amorphous SiO₂ with 4.1 OH/nm², reaction O-[C4H12NSi]* + MoCl5 → O-MoCl4* + [C4H12NSi]Cl at a full inhibitor layer of bis(dimethylamino)dimethylsilane (bound by SiMe2(NMe2)2 + H* → SiC4H12N* + C2H7N; 2.1 per nm²), less one molecule per cell,, 1.45 nm² cell; optB88-vdW//r²SCAN+rVV10 (remark: not checked against measurements; one patch of a glass that a learned potential made; the reference layer relaxed to a lower form; the slab has a lower form); transition-state energy (relative to the separated reactants): 1.24 eV; activation barrier (from the adsorbed state): 2.10 eV; reaction energy (from the separated reactants to the adsorbed products): -0.50 eV; reaction energy (from the separated reactants to the separated products): 0.19 eV